According to PET-OMAD-S (machine-learned potential), HfTi2N3 [I4/mmm, tetragonal] (remark: without LO-TO splitting) has a highest zone-center phonon of 599 cm⁻¹.
At the PBEsol level, GaAl2As3 [Imm2, orthorhombic] shows a lowest optical phonon at the zone centre (negative if imaginary) of 80.96 cm⁻¹, a mean lattice thermal conductivity at 300 K of 38.49 W/(m K) and a mean lattice thermal conductivity at 300 K with a single isotope of each element of 38.88 W/(m K).
At the PBEsol level, GaBPSb [P3m1, trigonal] shows a formation energy of -0.02 eV per atom.
At the r2SCAN level, cubic Laves phase LaMg2 shows a Poisson's ratio (Hill average) of 0.257, a longitudinal speed of sound in a polycrystal of 4.241 km/s, a transverse speed of sound in a polycrystal of 2.424 km/s and an elastic Debye temperature of 263.0 K.